Calculated properties

Formula  Method  Remark  log10 of an upper limit on the rate constant (cm³ molecule⁻¹ s⁻¹) at 100 °C in the high-pressure limit  log10 of an upper limit on the rate constant (cm³ molecule⁻¹ s⁻¹) at 200 °C in the high-pressure limit  log10 of an upper limit on the rate constant (cm³ molecule⁻¹ s⁻¹) at 300 °C in the high-pressure limit  log10 of an upper limit on the rate constant (cm³ molecule⁻¹ s⁻¹) at 400 °C in the high-pressure limit
abstraction Si(OCH3)4(g) + Br(g) → Si(OCH2)(OCH3)3(g) + HBr(g)  collision-limit rate theory on ωB97M-V//ωB97X-D3(BJ)  no saddle was found, and the real rate may be far lower  -13.9  -12.4  -11.4  -10.7